DFT results

1. La2NiPdN (space group No. 123): DFT-r2SCAN magnetisation 0.048 T, spin polarisation at Fermi level -12 %
2. HgMn4PaS8 (space group R3m): DFT-r2SCAN mean Bader charge (Hg) 0.61 e, mean Bader charge (Mn) 1.30 e, mean Bader charge (Pa) 2.37 e, mean Bader charge (S) -1.02 e
3. Ba2ZnSn (space group No. 225): DFT-r2SCAN permittivity at 633 nm (ε1) 0.02, permittivity at 633 nm (ε2) 23
4. Fr2RbNiF6 (space group No. 139): DFT-HSE06 theoretical least direct gap 3.12 eV, theoretical band gap with spin-orbit coupling 3.06 eV
5. cubic Laves phase TmPt2: DFT-r2SCAN plasma frequency 3.97 eV, rms Fermi velocity 4.50 ×10⁵ m/s, resistivity times mean free path 15.1 ×10⁻¹⁶ Ω m²
6. Sc4CBi2 (space group No. 139): DFT-r2SCAN magnetisation 0.087 T, spin polarisation at Fermi level 25 %
7. Zr2PS2 (space group R-3m): r2SCAN+rVV10 nearest neighbours (Zr–S) 2.57 Å, nearest neighbours (Zr–P) 2.64 Å
8. K3PO3S (space group No. 161): DFT-r2SCAN distance to the next valence band 0.00 eV
9. Sr2ScPaO6 (space group No. 14): DFT-r2SCAN electron mass (at 7° from [10−1]) 28 m_e
10. Mn2PdS4 (space group No. 227): DFT-r2SCAN magnetisation 0.57 T, spin polarisation at Fermi level 77 %
11. InBr2Cl (space group C2): r2SCAN+rVV10 shifted to the HSE06 gap onset of direct absorption at 1 per μm 4.17 eV, theoretical onset above band gap 0.31 eV, onset of direct absorption at 10 per μm 4.58 eV, direct absorption at 589 nm 0.00 per μm, efficiency of an ideal solar cell 0.5 μm thick by direct absorption 0.0 %
12. Y3Cu2Ga (space group No. 164): DFT-r2SCAN mean Bader charge (Y) 1.52 e, mean Bader charge (Cu) -1.42 e, mean Bader charge (Ga) -1.72 e